First-principles data

formula & space group & case & method & remark & result \\
\hline
clean Ru(0001) surface & - & surface Ru atom (bonded to 9 Ru, and to C of the adsorbate; level with the adsorbate-free surface's top heavy atom; one of 2 alike) beside intact adsorbed CoCp2, coverage 0.99 per nm² & r2SCAN+rVV10 & may be in another magnetic state & shortest Ru-Ru bond distance 2.58 Å; longest Ru–Ru bond length 2.75 Å; interatomic distance of the Ru-C bond (substrate to adsorbate) 2.26 Å \\
TS3 (aq.) for breaking the Sc-O bond of cluster ScCl₂(H₂O)-OSc(OH)₂(H₂O) (modelling Sc₂O₃) with H₂O₂, its O-O bond intact & - & 3 further explicit waters, etchant at 1 mol/L, a path on which the metal first binds the new group; at this point: Sc-O forms, Sc-O breaks and H transfer & ωB97M-V/SMD//B3LYP-D4 & - & Wiberg bond index (WBI) for the Sc-O bond to the departing group 0.11; intrinsic atomic orbital partial charge on the central scandium atom 1.17 e; IAO charge on the leaving O -0.84 e; Wiberg bond order (WBO) of the forming scandium–oxygen bond 0.27 \\
MoO₂Br₂(ads) → MoO₂Br(ads) + Br(ads) on Mo(110) at a NH precoverage of 10.7 nm⁻² & - & 1.12 nm² cell & harmonic transition-state theory on optB88-vdW//rev-vdW-DF2 & the same calculation in rev-vdW-DF2 missed its lab check on clean surfaces' barriers; the layer rearranges into a higher form than its reference, and a lower one may exist; may be too fast, as any rise to the separated fragments isn't counted & log10 of the rate constant of the forward reaction in s⁻¹ at 200 °C 4.2; log10 of the rate constant of the forward reaction in s⁻¹ at 300 °C 5.6; log10 of the rate constant of the forward reaction in s⁻¹ at 400 °C 6.7 \\
HfSiO₄ & I4₁/amd & interstitial Au (Auᵢ) & hybrid DFT (HSE06) & - & minimum Au–O interatomic distance in charge state +3 1.95 Å; minimum Au–O interatomic distance in charge state +2 2.00 Å; minimum Au–O interatomic distance in charge state +1 2.02 Å; minimum Au–Si interatomic distance in charge state -1 2.24 Å \\
β-Ga2O3 & C2/m & Re on Ga's site, charge +1, spin 3/2, on the Ga site with 6 O at a mean 2.00 Å, about Cs symmetry, nucleus: Ga with 4 O at 1.83 to 1.86 Å, 3.39 Å from the atom with the most spin, mean of 2 alike & hybrid DFT (HSE06) & the isotropic part lacks core polarization & principal value of A(⁶⁹Ga) closest to zero 19.9 MHz; ⁶⁹Ga principal hyperfine coupling constant (second largest in magnitude) 20.1 MHz; largest-magnitude principal value of the ⁶⁹Ga hyperfine tensor 23.7 MHz \\
pristine TiN (100) facet & - & surface Ti atom (bonded to 5 N, and to N of the adsorbate; 0.2 Å above the adsorbate-free surface's top heavy atom) beside the adsorbed product of the step SiH2(NHtBu)2 → SiH2(NHtBu)* + NHtBu*, coverage 0.86 per nm² & r2SCAN ΔSCF on r2SCAN+rVV10 geometries & its lab check passed, but had no case like this; the program warned about the relaxation's electronic state; the product may have lower forms & XPS chemical shift of Ti 2p3/2 from the substrate component 0.54 eV; initial-state component of the Ti 2p3/2 binding energy shift with respect to the substrate line 0.55 eV; final-state (screening) contribution to the Ti 2p3/2 binding energy shift from the substrate line -0.01 eV \\
Al₂MgO₄ spinel & Fd3̄m & Pb-on-Al substitution (Pb(Al)) & DD-RSH-CAM & spin-orbit coupling matters here, and is left out; the host's gap may be too wide; this method missed its lab check & E(+/-) - E_VBM 5.59 eV; E_CBM - E(+/-) 3.65 eV \\
gas-phase MoH(O)₂Cl + SiH₄ ligand-exchange product complex before dissociation into MoH₂(O)₂ and SiH₃Cl & - & singlet & ωB97M-V//ωB97X-D3(BJ) & not checked against measurements & H − H(separated reactants) at 298 K 26.6 kJ mol⁻¹ \\
gas-phase reaction RuI3 + NH3 → RuI2(NH2) + HI & - & - & CCSD(T)//PBE0-D3(BJ) & not checked against measurements; the program warned about an electronic state & ΔrH(298 K) 81.2 kJ mol⁻¹ \\
BH₂OC(CH₃)(CHC(CH₃)(O)) on Rh(100) & - & - & rev-vdW-DF2 & this method missed its lab check; a lower, chelated state may have been missed; some starts fell apart, so it may be short-lived & binding energy to the surface (negative if bound) -2.18 eV; formation energy ΔE_f with respect to gaseous BH₃, H₂O, CH₄ and H₂ 1.38 eV \\
C-type Y₂O₃ & - & Fe-on-Y substitution (Fe(Y)), charge +1, spin 2, on the Y site with 6 O at a mean 2.28 Å, about Ci symmetry, nucleus: O with 1 Fe at 2.24 Å and 3 Y at 2.24 to 2.29 Å, 2.24 Å from the atom with the most spin, mean of 2 alike & r2SCAN on HSE06 geometries & in a test radical the isotropic part was over 25% off the all-electron value & isotropic part of the ¹⁷O hyperfine tensor -13.9 MHz; anisotropic ¹⁷O hyperfine coupling constant b (A∥ = a + 2b) -4.41 MHz \\
GaN(0001) with three Cl for every four top Ga atoms & - & reaction Ga(Me2amd)* + Cl* + H(Me2amd)(g) → Ga(Me2amd)2* + HCl(g) (Me2amd = N,N'-dimethylacetamidinate) at a top Ga atom (originally bonded to 3 N and 2 Cl), 1.05 nm² cell & r2SCAN+rVV10 & not checked against measurements; a state may be metastable; the polar slab has an unscreened field & ΔE of ligand uptake 2.88 eV \\
amorphous InGaZnO_x (In/Ga/Zn molar ratio 2/3/1) & - & Ga atom (bonded to 4 O; 3.25 Å from the defect) at an O vacancy with one H 3.0 Å away (charge -1; as H on metal; the missing O was bonded to 2 Ga and 1 Zn; the metals nearest to the vacant site are Zn at 1.8 Å, In at 2.0 Å, In at 2.5 Å, Ga at 3.3 Å and Ga at 3.5 Å) & HSE06 on r2SCAN geometries & such values missed their lab check; a learned potential made the glass; metals trap two of the electrons, and in HSE06 such forms are almost never as stable as charge +1; includes a lasting rearrangement of the glass & C_Q (e²qQ/h) of ⁷¹Ga 20.6 MHz \\
ZrCl₄ on fluorinated anatase TiO₂(001) (4.7 terminal F/nm²) & - & coverage 0.78 per nm², intact & HSE06-D3//r2SCAN+rVV10 & not checked against measurements; the real surface's reconstruction is left out & ΔE_ads (negative means binding) -2.26 eV \\
defect complex of an oxygen vacancy and an added hydrogen atom near the a-La₂O₃/a-HfO₂ heterointerface & - & 0.5 Å into the amorphous HfO2 from interface 1 & HISS & one site in one model; not checked against measurements & binding energy E_b referenced to an isolated H atom, positive for a bound state, with the defect charge unchanged at +1 3.70 eV; binding energy E_b referenced to an isolated H atom, positive for a bound state, with the defect charge unchanged at 0 2.95 eV; binding energy E_b referenced to an isolated H atom, positive for a bound state, with the defect charge unchanged at -1 3.08 eV; energy gain on capture of a free H atom (positive if bound), Fermi level at the a-La₂O₃ conduction band minimum 2.74 eV \\
4H-SiC & P63mc & C on Si's site next to C on Si's site, 4H polytype, charge +1, C1 symmetry, local vibrational mode: the highest of 5 & DFT (r2SCAN) & may lie within the host's longitudinal optical band & wave number within the harmonic approximation 1002 1/cm; harmonic wavenumber for ¹²C → ¹³C isotopic substitution at both C sites of the defect 982 1/cm \\